With TASK, we obtain for a neutral Hf-site vacancy (V<sub>Hf</sub>) in a sheet of Hf<sub>2</sub>ZrS<sub>2</sub>Se<sub>4</sub> (simulation box of 27 atoms) (remark: doubtful: the cell, or its vacuum, may be too small for this result) a conduction band minimum below the vacuum level of 6.2 eV.
Calculations on Ca<sub>2</sub>ZrSnPN<sub>3</sub> in Pm, monoclinic with MACE-MPA-0 (machine-learned potential) yield an E<sub>form</sub> of -0.8 eV atom⁻¹.
Calculations on the (11-20) surface of Al5P2Sb3 in R3m (8.3 Å film) with DFT (r2SCAN) yield an ionization potential (IP) of 5.3 eV.
With HSE03, we obtain for the La<sub>6</sub>P<sub>5</sub>S (010) surface in C2/m, monoclinic (film thickness 18.9 Å) (remark: doubtful: it includes the strain energy of another functional's geometry) a surface formation energy of 1.4 J m⁻².
With DFT (PBEsol), we obtain for the HgN<sub>2</sub> (010) surface in C2/m, monoclinic (film thickness 8.7 Å) a surface formation energy of 0.0 J m⁻².
With hybrid DFT (HSE06), we obtain for N substituting for C (N<sub>C</sub>) in Sc<sub>3</sub>C<sub>2</sub> in P-3m1, trigonal (sublattice concentration 1/14) a near-Fermi-level density of states (DOS, window half-width ≈ 0.4 eV) of 0.257 states/eV per atom.
Calculations on a slab cut parallel to the (110) plane of Ta<sub>3</sub>Cr (around 9 angstroms thick, outermost chromium swapped out for molybdenum) with hybrid DFT (HSE06) yield a calculated E<sub>g</sub> of 0.0 eV.
Calculations on SnPb<sub>5</sub>S<sub>3</sub>Te<sub>2</sub>Se in Cm, monoclinic with MGGAC yield a photon energy at which the absorption coefficient reaches 10 μm⁻¹ of 1.743 eV, a power reflection coefficient at 589 nm of 45.29 %, an index of refraction at 589 nm of 4.874, an extinction coefficient at 589 nm of 1.065, an index of refraction at 193 nm of 1.075 and an extinction coefficient at 193 nm of 1.736.